[optB88-vdW] MgSn₅ [P6̄2m], uniaxially strained by +2.25% along [0001], zero transverse strain: density of states within about 0.2 eV of the Fermi level = 0.542 states/eV per atom, uniaxial stress, positive in tension = 1.219 GPa
[DFT (PBEsol)] Au₃Sn [Pmmn]: density of states within about 0.2 eV of the Fermi level = 0.257 states/eV per atom
[rVV10+SOC] MoTaS2Se2 [P-6m2]: density of states within about 0.2 eV of the Fermi level = 0.483 states/eV per atom
[DFT (PBEsol)] PbSi3C3Sn [Pm], -2% biaxial strain in the (001) plane: density of states within about 0.2 eV of the Fermi level = 0.290 states/eV per atom, energy relative to the unstrained cell = 9.889 meV/atom, mean in-plane stress, positive in tension = -5.143 GPa
[SG4] BaPtIn5 [P4/mmm]: density of states within about 0.2 eV of the Fermi level = 0.379 states/eV per atom
[r2SCAN+rVV10] NiRu2 [P-3m1], on the lattice of NiCu2: density of states within about 0.2 eV of the Fermi level = 1.183 states/eV per atom, mean Fermi velocity = 4.192 10⁵ m/s, Drude plasma energy (mean over directions) = 8.786 eV, Drude plasma energy (in the basal plane) = 9.387 eV, Drude plasma energy (along c) = 7.440 eV, resistivity times mean free path, ρλ (mean over directions) = 3.824 10⁻¹⁶ Ω m²
[DFT (LDA)] TeS [P6₃/mmc]: density of states within about 0.2 eV of the Fermi level = 0.607 states/eV per atom
[optB88-vdW] gamma-TiCu, (100) biaxial strain, ε = +1.2%: density of states within about 0.2 eV of the Fermi level = 0.626 states/eV per atom, mean Fermi velocity = 3.858 10⁵ m/s, energy relative to the unstrained cell = 2.018 meV/atom, mean in-plane stress, positive in tension = 1.925 GPa
[hybrid DFT (HSE06)] CaAu₃SnGe [P6̄m2]: density of states within about 0.2 eV of the Fermi level = 0.371 states/eV per atom, elastic constant C11 = 59.41 GPa, elastic constant C12 = 86.03 GPa, elastic constant C13 = 61.92 GPa, elastic constant C33 = 149.5 GPa, elastic constant C44 = -4.38 GPa
[DFT (r2SCAN)] Ba₂IrCu [R3m], (0001) biaxial strain, ε = -0.75%: density of states within about 0.2 eV of the Fermi level = 0.516 states/eV per atom, energy relative to the unstrained cell = 1.197 meV/atom, mean in-plane stress, positive in tension = -0.734 GPa
[DFT (PBEsol)] TiPtAuAg [I-4m2]: density of states within about 0.2 eV of the Fermi level = 0.990 states/eV per atom, mean Fermi velocity = 1.603 10⁵ m/s, shear modulus (Hill average) = 54.89 GPa, Young's modulus (Hill average) = 150.2 GPa, elastic constant C11 = 220.5 GPa, elastic constant C12 = 170.5 GPa
[DFT (PBEsol)] TiAlO3 [R-3], on the lattice of TiRuO3: density of states within about 0.2 eV of the Fermi level = 0.422 states/eV per atom, spin polarisation near the Fermi level = 99.71 %, largest spin moment on one atom = 0.716 μB